First-principles data

BiVSe$_4$ (space group P$\bar{6}$m2, No. 187) / PBE+D3(BJ) / volume 23.0 Å³ per atom